Computed values

[r2SCAN] WPt (space group Pmma): cell parameter a = 4.492 angstrom, b lattice parameter = 2.742 angstrom, lattice constant c = 4.973 angstrom, mass density = 20.55 g/cm3, mean nearest-neighbor separation = 2.742 angstrom, avg. distance from W to its 12 NNs = 2.788 angstrom
[PBEsol] Nb₂V₃Fe (space group R3̄m, rhombohedral), iron-site zinc, 1 in 4: ΔE_sub = 0.89 eV
[r2SCAN] CaMgAu₂ (space group P4/mmm, tetragonal), neutral magnesium vacancy defect, 32-atom cell: mean outward relaxation of the nearest neighbours around the defect = 0.011 angstrom, displacement d_max of the most displaced host atom = 0.118 angstrom
[HSE06] SO₃ (space group P2₁/c, monoclinic): calculated max. energy gap near EF = 7.493 eV, calculated highest occupied to lowest unoccupied eigenvalue gap = 7.493 eV